Simulation summary

Q: What does DD-r²SCAN give for N on O's site next to a vacancy of La in hexagonal La2O3 (space group P-3m1) (in its lowest form at each charge) (remark: not checked against measurements)?
A: The lowest eigenvalue of the elastic dipole tensor in charge state +2, with the Fermi level at the VBM (positive for lattice expansion) is 0.4 eV, the intermediate principal value of the force dipole tensor (elastic dipole, positive for dilation of the crystal) in the +2 charge state, EF at the valence band top is 1.1 eV and the most positive principal value of the elastic dipole tensor for charge state +2, Fermi level pinned at the VBM (positive for an expansive defect) is 7.9 eV.

Task: estimate the DFT-HSE06 result for P on Si's site next to a vacancy of Si in HfSiO4 (space group I41/amd) (in its lowest form at each charge) (remark: the supercell may bias an open shell's anisotropy; not checked against measurements).
Answer: lowest principal elastic dipole moment at charge 0 (positive sign: defect expands the lattice) -8.5 eV, intermediate principal elastic dipole component, charge 0 (sign convention: positive = expansive) 4.9 eV and elastic dipole tensor, max. principal value (q = 0, > 0 for expansion) 9.7 eV

Task: estimate the DD-r²SCAN result for the hydrogen–oxygen complex (H_i–O_As) in cubic GaAs (lowest formation energy configuration for each q).
Answer: lowest principal elastic dipole moment at charge 0 (positive sign: defect expands the lattice) -12.2 eV, intermediate principal elastic dipole component, charge 0 (sign convention: positive = expansive) -12.2 eV and elastic dipole tensor, max. principal value (q = 0, > 0 for expansion) 6.7 eV

Task: estimate the DFT-r2SCAN result for the vacancy–antimony complex (Va_Si–Sb_Si) in diamond cubic Si (in the energetically most favorable arrangement on its migration route) (remark: a rival form or path lies close; this method missed its lab check).
Answer: lowest eigenvalue of the elastic dipole tensor in charge state +1, with the Fermi level at the VBM (positive for lattice expansion) -5.1 eV, intermediate principal value of the force dipole tensor (elastic dipole, positive for dilation of the crystal) in the +1 charge state, EF at the valence band top -5.1 eV and most positive principal value of the elastic dipole tensor for charge state +1, Fermi level pinned at the VBM (positive for an expansive defect) 7.5 eV

Task: estimate the DFT-r2SCAN result for an oxygen interstitial (O_i) in wurtzite AlN (lowest formation energy configuration for each q) (remark: not checked against measurements).
Answer: lowest eigenvalue of the elastic dipole tensor in charge state -2, with the Fermi level at the VBM (positive for lattice expansion) 3.4 eV, intermediate principal value of the force dipole tensor (elastic dipole, positive for dilation of the crystal) in the -2 charge state, EF at the valence band top 20.7 eV and most positive principal value of the elastic dipole tensor for charge state -2, Fermi level pinned at the VBM (positive for an expansive defect) 20.7 eV

Task: estimate the DFT-r2SCAN result for a fluorine dopant on an oxygen site (F_O) in monoclinic ZrO2 (space group P21/c) (lowest formation energy configuration for each q) (remark: not checked against measurements).
Answer: lowest eigenvalue of the elastic dipole tensor in charge state +1, with the Fermi level at the VBM (positive for lattice expansion) -3.2 eV, intermediate principal value of the force dipole tensor (elastic dipole, positive for dilation of the crystal) in the +1 charge state, EF at the valence band top 1.2 eV and most positive principal value of the elastic dipole tensor for charge state +1, Fermi level pinned at the VBM (positive for an expansive defect) 2.8 eV

Q: What does DFT-r2SCAN give for the vacancy–vacancy complex (Va_O–Va_O) in sinoite (Si2N2O) (lowest formation energy configuration for each q) (remark: not checked against measurements)?
A: The lowest principal elastic dipole moment at charge 0 (positive sign: defect expands the lattice) is -35.2 eV, the intermediate principal elastic dipole component, charge 0 (sign convention: positive = expansive) is -9.1 eV and the elastic dipole tensor, max. principal value (q = 0, > 0 for expansion) is -6.1 eV.

Task: estimate the DD-r²SCAN result for interstitial B in α-quartz SiO2 (space group P3221) (in its lowest form at each charge) (remark: not checked against measurements).
Answer: lowest eigenvalue of the elastic dipole tensor in charge state -1, with the Fermi level at the VBM (positive for lattice expansion) -1.6 eV, intermediate principal value of the force dipole tensor (elastic dipole, positive for dilation of the crystal) in the -1 charge state, EF at the valence band top 6.0 eV and most positive principal value of the elastic dipole tensor for charge state -1, Fermi level pinned at the VBM (positive for an expansive defect) 15.0 eV

Task: estimate the DD-r²SCAN result for a zinc dopant on a silicon site (Zn_Si) in beta-Si3N4 (lowest formation energy configuration for each q) (remark: the supercell may bias an open shell's anisotropy; not checked against measurements).
Answer: lowest eigenvalue of the elastic dipole tensor in charge state -1, with the Fermi level at the VBM (positive for lattice expansion) 11.5 eV, intermediate principal value of the force dipole tensor (elastic dipole, positive for dilation of the crystal) in the -1 charge state, EF at the valence band top 14.1 eV and most positive principal value of the elastic dipole tensor for charge state -1, Fermi level pinned at the VBM (positive for an expansive defect) 19.2 eV

Q: What does DD-r²SCAN give for O on P's site next to O on P's site in zinc-blende InP (space group F-43m) (in its lowest form at each charge)?
A: The lowest principal elastic dipole moment at charge 0 (positive sign: defect expands the lattice) is -21.3 eV, the intermediate principal elastic dipole component, charge 0 (sign convention: positive = expansive) is -16.5 eV and the elastic dipole tensor, max. principal value (q = 0, > 0 for expansion) is -9.5 eV.

Q: What does DD-r²SCAN give for a phosphorus dopant on an oxygen site (P_O) in monoclinic HfO2 (lowest formation energy configuration for each q) (remark: not checked against measurements)?
A: The lowest eigenvalue of the elastic dipole tensor in charge state +1, with the Fermi level at the VBM (positive for lattice expansion) is 3.9 eV, the intermediate principal value of the force dipole tensor (elastic dipole, positive for dilation of the crystal) in the +1 charge state, EF at the valence band top is 12.6 eV and the most positive principal value of the elastic dipole tensor for charge state +1, Fermi level pinned at the VBM (positive for an expansive defect) is 20.1 eV.

Q: What does DFT-PBEsol give for the vacancy–zirconium complex (Va_Ni–Zr_Ni) in MnP-type NiSi (space group Pnma) (in the energetically most favorable arrangement on its migration route) (remark: a rival form or path lies close; not checked against measurements)?
A: The P_min, lowest principal value of the elastic dipole tensor Pij (P > 0 for expansion) is 1.5 eV, the P2, elastic dipole tensor eigenvalue with P1 ≤ P2 ≤ P3 (positive for expansion) is 6.0 eV and the largest principal value of the elastic dipole tensor (positive for lattice expansion) is 15.3 eV.

Task: estimate the DFT-r2SCAN result for the vacancy–gallium complex (Va_O–Ga_Hf) in ordered Hf0.5Zr0.5O2 (space group Pc) (atomically ordered alloy, global-minimum geometry for each charge state q) (remark: not checked against measurements).
Answer: lowest eigenvalue of the elastic dipole tensor in charge state +1, with the Fermi level at the VBM (positive for lattice expansion) -7.6 eV, intermediate principal value of the force dipole tensor (elastic dipole, positive for dilation of the crystal) in the +1 charge state, EF at the valence band top -3.4 eV and most positive principal value of the elastic dipole tensor for charge state +1, Fermi level pinned at the VBM (positive for an expansive defect) -1.5 eV

Q: What does DFT-HSE06 give for the vacancy–fluorine complex (Va_Mg–F_O) in B1 MgO (lowest formation energy configuration for each q) (remark: the supercell may bias an open shell's anisotropy; not checked against measurements)?
A: The lowest eigenvalue of the elastic dipole tensor in charge state +1, with the Fermi level at the VBM (positive for lattice expansion) is 1.4 eV, the intermediate principal value of the force dipole tensor (elastic dipole, positive for dilation of the crystal) in the +1 charge state, EF at the valence band top is 3.4 eV and the most positive principal value of the elastic dipole tensor for charge state +1, Fermi level pinned at the VBM (positive for an expansive defect) is 3.5 eV.

Q: What does DFT-r2SCAN give for the oxygen–fluorine complex (O_i–F_i) in 4H-SiC (lowest formation energy configuration for each q) (remark: not checked against measurements)?
A: The lowest eigenvalue of the elastic dipole tensor in charge state +1, with the Fermi level at the VBM (positive for lattice expansion) is 16.2 eV, the intermediate principal value of the force dipole tensor (elastic dipole, positive for dilation of the crystal) in the +1 charge state, EF at the valence band top is 19.8 eV and the most positive principal value of the elastic dipole tensor for charge state +1, Fermi level pinned at the VBM (positive for an expansive defect) is 36.0 eV.

Task: estimate the DFT-r2SCAN result for the silicon–lithium complex (Si_Ga–Li_Zn) in InGaZnO4 (space group P2/m) (cation-ordered supercell, global-minimum configuration found per charge state) (remark: not checked against measurements).
Answer: lowest principal elastic dipole moment at charge 0 (positive sign: defect expands the lattice) -9.1 eV, intermediate principal elastic dipole component, charge 0 (sign convention: positive = expansive) -5.7 eV and elastic dipole tensor, max. principal value (q = 0, > 0 for expansion) -2.9 eV

Q: What does DFT-r2SCAN give for the hydrogen–chlorine complex (H_i–Cl_O) in alpha-Al2O3 (space group R-3c) (lowest formation energy configuration for each q) (remark: not checked against measurements)?
A: The lowest eigenvalue of the elastic dipole tensor in charge state +2, with the Fermi level at the VBM (positive for lattice expansion) is 15.0 eV, the intermediate principal value of the force dipole tensor (elastic dipole, positive for dilation of the crystal) in the +2 charge state, EF at the valence band top is 20.4 eV and the most positive principal value of the elastic dipole tensor for charge state +2, Fermi level pinned at the VBM (positive for an expansive defect) is 44.2 eV.

Q: What does DFT-r2SCAN give for B on Ga's site in wurtzite GaN (space group P63mc) (in its lowest form at each charge) (remark: not checked against measurements)?
A: The lowest principal elastic dipole moment at charge 0 (positive sign: defect expands the lattice) is -16.3 eV, the intermediate principal elastic dipole component, charge 0 (sign convention: positive = expansive) is -16.3 eV and the elastic dipole tensor, max. principal value (q = 0, > 0 for expansion) is -15.9 eV.

Q: What does DD-r²SCAN give for C on As's site in CuAu-I ordered InGaAs2 (space group P-4m2) (an ordered alloy, in its lowest form at each charge) (remark: not checked against measurements)?
A: The lowest eigenvalue of the elastic dipole tensor in charge state -1, with the Fermi level at the VBM (positive for lattice expansion) is -14.0 eV, the intermediate principal value of the force dipole tensor (elastic dipole, positive for dilation of the crystal) in the -1 charge state, EF at the valence band top is -11.7 eV and the most positive principal value of the elastic dipole tensor for charge state -1, Fermi level pinned at the VBM (positive for an expansive defect) is -10.4 eV.

Task: estimate the DFT-r2SCAN result for the vacancy–carbon complex (Va_O–C_O) in β-Ga2O3 (space group C2/m) (lowest formation energy configuration for each q) (remark: not checked against measurements).
Answer: lowest eigenvalue of the elastic dipole tensor in charge state -2, with the Fermi level at the VBM (positive for lattice expansion) 2.5 eV, intermediate principal value of the force dipole tensor (elastic dipole, positive for dilation of the crystal) in the -2 charge state, EF at the valence band top 9.9 eV and most positive principal value of the elastic dipole tensor for charge state -2, Fermi level pinned at the VBM (positive for an expansive defect) 14.8 eV

Task: estimate the DFT-PBEsol result for P on Sc's site in L12 Al3Sc (space group Pm-3m) (remark: not checked against measurements).
Answer: P_min, lowest principal value of the elastic dipole tensor Pij (P > 0 for expansion) -0.6 eV, P2, elastic dipole tensor eigenvalue with P1 ≤ P2 ≤ P3 (positive for expansion) 3.6 eV and largest principal value of the elastic dipole tensor (positive for lattice expansion) 3.6 eV

Task: estimate the DFT-r2SCAN result for Mo on Ru's site in hcp Ru (space group P63/mmc) (remark: the same calculation in PBEsol missed its lab check).
Answer: P_min, lowest principal value of the elastic dipole tensor Pij (P > 0 for expansion) 3.8 eV, P2, elastic dipole tensor eigenvalue with P1 ≤ P2 ≤ P3 (positive for expansion) 3.8 eV and largest principal value of the elastic dipole tensor (positive for lattice expansion) 4.7 eV

Task: estimate the DFT-HSE06 result for an osmium dopant on an indium site (Os_In) in bixbyite In2O3 (space group Ia-3) (lowest formation energy configuration for each q) (remark: the supercell may bias an open shell's anisotropy; not checked against measurements).
Answer: lowest eigenvalue of the elastic dipole tensor in charge state +1, with the Fermi level at the VBM (positive for lattice expansion) -6.5 eV, intermediate principal value of the force dipole tensor (elastic dipole, positive for dilation of the crystal) in the +1 charge state, EF at the valence band top -5.2 eV and most positive principal value of the elastic dipole tensor for charge state +1, Fermi level pinned at the VBM (positive for an expansive defect) -4.4 eV

Q: What does DD-r²SCAN give for an iron dopant on a titanium site (Fe_Ti) in anatase TiO2 (space group I41/amd) (lowest formation energy configuration for each q) (remark: the supercell may bias an open shell's anisotropy; not checked against measurements)?
A: The lowest eigenvalue of the elastic dipole tensor in charge state -2, with the Fermi level at the VBM (positive for lattice expansion) is 2.6 eV, the intermediate principal value of the force dipole tensor (elastic dipole, positive for dilation of the crystal) in the -2 charge state, EF at the valence band top is 11.0 eV and the most positive principal value of the elastic dipole tensor for charge state -2, Fermi level pinned at the VBM (positive for an expansive defect) is 11.0 eV.